According to optB88-vdW//r²SCAN+rVV10, the reaction Mo(CO)6 → Mo(CO)5* + CO* on Mo(110) with a (2×1) array of threefold-coordinated O adatoms at a coverage of 0.5 ML (A = 1.12 nm² per cell) (remark: not checked against measurements) has a ΔE, separated reactants → adsorbed products of -0.75 eV.
At the ωB97M-V//ωB97X-D3(BJ) level, the gas-phase dissociative ionization e⁻ + PhCHO → Ph⁺ + HCO + 2 e⁻ (parent molecule: benzaldehyde) shows a 0 K thermochemical threshold energy of 12.30 eV.
According to DFT-PBEsol, amorphous W65P35 (melt-quenched) (remark: a learned potential made the glass) has a N(EF) of 0.56 states/(eV atom).
At the ωB97M-V//ωB97X-D3(BJ) level, the gas-phase dissociative electron attachment e⁻ + Mg(OH)(OMe) → Mg(OMe) + OH⁻ (remark: not checked against measurements) shows a 0 K thermochemical threshold energy of 2.98 eV.
According to ωB97M-V//r²SCAN+rVV10, the reaction Mo(CO)6 → MoC6O6* (in which the surface's Si-N bond parts) on a-Si₃N₄ with 4.3 F/nm² and 4.3 NH/nm² (A = 1.16 nm² per cell) (remark: not checked against measurements; its edge-sharing tetrahedra may be unusually reactive; one patch of a glass that a learned potential made; the slab has a lower form) has a ΔE, separated reactants → adsorbed products of -0.24 eV.
According to r²SCAN+rVV10, the clean Ru(0001) surface after uptake of 15.9 S atoms/nm² (surface area of 0.76 nm² per cell) (remark: a rebuilt layer, which a real surface needn't reach) has an avg. Bader partial charge prior to modification, surface Ru binding 1 added S of 0.06 e, a q_Ru from Bader analysis, averaged over surface Ru with 1 bonded added S, after modification of 0.08 e, an avg. Ru-Ru back bond length, surface before modification, intact bonds, surface Ru with 1 added S of 2.666 Å and a post-modification average Ru–Ru back-bond distance (unbroken bonds) at surface Ru sites with 1 added S of 2.690 Å.
According to ωB97M-V/C-PCM//B3LYP-D4, the aqueous cleavage of the B-N bond of B(NH2)(OH)-NHB(NH2)2 (a cluster model of boron nitride) by OH⁻ (microsolvated by 3 extra waters, 1 mol/L etchant, associative route) (remark: this method missed its lab check; the change with temperature is unreliable) has a log10 k (Eyring, per bond, k in s⁻¹, 80 °C, 1 M etchant) of -1.5.
According to DD-RSH-CAM, a substitutional Sb impurity at the Si site in α-quartz SiO₂ has a nearest-neighbor Sb-O distance (charge state -3) of 1.95 Å and an off-centre displacement of the Sb atom at charge -3 of 0.51 Å.
At the ωB97X-D3(BJ) level, gaseous Ga(CH3)2I shows a dipole moment of 2.83 D.
According to LAK on r²SCAN geometries, an O atom (of a hydroxyl; neighbours Ga at 2.01 Å (which has 5 O), Zn at 2.01 Å (4 O), Zn at 2.10 Å (5 O); H at 0.971 Å; 0.97 Å from the defect) at interstitial H (charge +1; as a hydroxyl; nearest metals Ga at 2.4 Å, Zn at 2.4 Å, Zn at 2.5 Å, Zn at 2.8 Å and Ga at 2.9 Å) in InGaZnO₄ (amorphous) (remark: such values missed their lab check; a learned potential made the glass) has a ¹⁷O quadrupole coupling constant (C_Q) of -6.55 MHz and an asymmetry parameter of the nuclear quadrupole interaction of 0.54.
According to r²SCAN+rVV10, the reaction SiMe3(NHSiMe3) → hmds* + H* (by N-H scission; SiMe3(NHSiMe3) = hexamethyldisilazane) on bare Cu(111) (0.88 nm² cell) (remark: this method missed its lab check on barriers; crowded by its periodic images) has a reaction barrier from the adsorbed state of 1.72 eV and a TS energy relative to separated reactants of 0.90 eV.
At the DFT (r2SCAN) level, H-doped In₂O₃ (Ia-3, 9.5×10²⁰ cm⁻³, 2.08% of O sites substituted) (regularly spaced neutral dopants, constrained to the pristine r2SCAN cell) (remark: the same calculation in HSE06 missed its lab check) shows a relative shift in the optical (conductivity) effective mass caused by the spin–orbit interaction (undoped host, rigid-band model, matched electron concentration) of 0.0 %.
According to r²SCAN+rVV10, Cl₂ on an otherwise clean Ti(0001) surface (coverage 0.84 per nm², reacted: split into 2 × Cl (on Ti), 1 Cl-Cl bond opened) (remark: the slab's magnetism is unchecked; the slab's magnetism is probably much exaggerated; some Bader basins are ill defined) has a net atomic (Bader) charge on the original adsorbate atoms of -1.56 e.
At the r²SCAN+rVV10 level, Dy-doped wurtzite AlN with Dy on 25% of cation sites (zero external stress, random alloy modelled by one Al₃₆Dy₁₂N₄₈ SQS, no domain walls) shows a clamped-ion term e33^(0) of -0.53 C/m², an internal-strain contribution to the piezoelectric constant e33 of 2.35 C/m² and an elastic stiffness coefficient C33, clamped-ion contribution of 387 GPa.
According to r²SCAN + Boltzmann transport with a constant mean free path, Ba1 Li2 Mg2 Si2 [R-3m] (cell and coordinates from the r²SCAN meta-GGA) (remark: this method missed its lab check; its Fermi surface is small, so slight doping could change this greatly; it has a gap, or nearly one, in some functional, so may be no metal; the bands' parts of the mean Hall coefficient nearly cancel, so unequal scattering could change even its sign) has a single-band carrier concentration at 295 K from the absolute value of the mean RH of 0.0996 ×10²² cm⁻³ and a Hall-effect mobility at 295 K per nm of carrier mean free path of 2.20 cm² V⁻¹ s⁻¹.
At the ωB97M-V//ωB97X-D3(BJ) level, gaseous NHBr (name: bromohydridonitrogen) shows a proportion of Br 4p character in the extra electron's orbital at the fragmented anion geometry of 94 %, a proportion of N 2p character in the extra electron's orbital at the fragmented anion geometry of 5 % and a r.m.s. radius of the captured electron's orbital in the anion after dissociation of 1.5 Å.